Computed values

With transition-state theory on HSE06-D3(BJ)//r2SCAN+rVV10, we obtain for the reaction Ru(PhEt)(Et-chd) → Ru(PhEt)* + Et-chd (Ru(PhEt)(Et-chd) = (1-ethyl-1,4-cyclohexadiene)(ethylbenzene)ruthenium) at a full inhibitor layer of acetylacetone (enol) (bound by Hacac + NH2* → C5H7O2* + NH3; 3.4 per nm²), less one molecule per cell, on non-crystalline Si3N4 with 4.3 surface NH2 and 4.3 surface NH per square nanometer (in-plane cell area 1.16 nm², pressure of the gas 10 Pa) (remark: not checked against measurements; from a constrained structure, not a true saddle; its edge-sharing tetrahedra may be unusually reactive; one patch of a glass that a learned potential made; the slab has a lower form; with estimated vibrations) a base-10 logarithm of the unimolecular rate constant from the adsorbed state in s⁻¹ at 250 °C of 6.0.
With transition-state theory on ωB97M-V//r2SCAN+rVV10, we obtain for the reaction Ru(chd)(CO)2* + H2 → RuH(CO)2(chd·H)* on amorphous SiO2 with 4.1 OH per nm², carrying the product of Ru(chd)(CO)3 → Ru(chd)(CO)2* + CO (in-plane cell area 1.45 nm², pressure of the gas 10 Pa) (remark: not checked against measurements; one patch of a glass that a learned potential made; the precursor's own reaction is doubtful; the slab has a lower form; with estimated vibrations) a base-10 logarithm of the unimolecular rate constant from the adsorbed state in s⁻¹ at 250 °C of -7.1.
Calculations on the reaction BuSH → SBu* + H* (by S-H scission; BuSH = butanethiol) on aminated monoclinic HfO2(001), with 3.8 bridging NH2 and 3.8 bridging OH per nm² (1.06 nm² cell, gas at 10 Pa) with transition-state theory on HSE06-D3(BJ)//r2SCAN+rVV10 (remark: r2SCAN+rVV10 missed its lab check on sticking probabilities; the slab has a lower form; with estimated vibrations) yield a base-10 logarithm of the unimolecular rate constant from the adsorbed state in s⁻¹ at 250 °C of 10.6.
Calculations on the reaction SiCl4 → SiCl3* + Cl* on amorphous Al2O3 surface with an OH density of 7.2 nm⁻² (in-plane cell area 1.11 nm², pressure of the gas 10 Pa) with transition-state theory on ωB97M-V//r2SCAN+rVV10 (remark: r2SCAN+rVV10 missed its lab check on sticking probabilities; a higher saddle may lie on the way; includes a surface proton's move; one patch of a glass that a learned potential made; other bonds change too; the slab has a lower form; with estimated vibrations) yield a base-10 logarithm of the unimolecular rate constant from the adsorbed state in s⁻¹ at 250 °C of 11.6.
Calculations on the reaction CoCp(CO)2 → CoCp(CO)2* (between the inhibitors; CoCp(CO)2 = dicarbonyl(cyclopentadienyl)cobalt) at a full inhibitor layer of (dimethylamino)trimethylsilane (bound by SiMe3(NMe2) → SiC5H14N* + ½ H2; 1.9 per nm²) on Ru (0001), bare (in-plane cell area 1.57 nm², pressure of the gas 10 Pa) with transition-state theory on optB88-vdW//r2SCAN+rVV10 (remark: not checked against measurements; from a constrained structure, not a true saddle; the inhibitors move aside, over an unknown barrier; the top may be a constrained point on the way into the layer; with estimated vibrations) yield a base-10 logarithm of the unimolecular rate constant from the adsorbed state in s⁻¹ at 250 °C of 3.1.